## NaLiSiH6 (space group F-43m), +1% strain applied along the [111] axis
PBEsol+D3(BJ) results
calculated band gap: 1.44 eV

## BaGa2ZrO6 (space group R32)
MACE-MPA-0 (machine-learned potential) results
lowest optical phonon frequency at Γ (imaginary shown as negative): -267.6 cm⁻¹

## GeGa3SbS7 (space group P3m1)
rVV10 results
formation energy per atom: -0.51 eV/atom

## Bi2CoNiO6 (space group P4mm), +1% strain applied along the [001] axis
rev-vdW-DF2 results
magnetization M: 0.14 μB per atom

## Zr3CoNi4Si4 (space group Pm)
GGA-PBEsol results
formation energy per atom: -0.81 eV/atom

## PbSnZr2O6 (space group P4/mmm)
GGA-PBEsol results
formation energy per atom: -2.47 eV/atom

## SrCa2F6 (space group I4/mmm)
r²SCAN+D3(BJ) results
low-frequency dielectric constant: 7.0

## GaAl3O6 (space group R32)
LDA results
remark: doubtful: it includes the strain energy of another functional's geometry
formation energy per atom: -3.05 eV/atom

## AlInN2 (space group Cmmm)
GGA-PBEsol results
mean atomic volume: 10.5 Å^3/atom

## ZrSi5N8 (space group I-4), -1.5% isotropic strain within the (001) plane
LDA results
strain energy: 3.876 meV/atom
average in-plane normal stress (+ tensile, − compressive): -3.939 GPa

## Pt3CuAl4 (space group R3)
MACE-MPA-0 (machine-learned potential) results
Hill shear modulus: 62.34 GPa
modulus of elasticity (Hill average): 167.0 GPa
elastic stiffness constant C11: 266.6 GPa
elastic stiffness constant C12: 139.3 GPa
elastic stiffness constant C13: 125.1 GPa
elastic stiffness constant C33: 249.6 GPa

## ZnSnO3 (space group R3c), +0.75% uniaxial strain along [0001]
GGA-PBE results
effective mass of electrons: 0.17 m0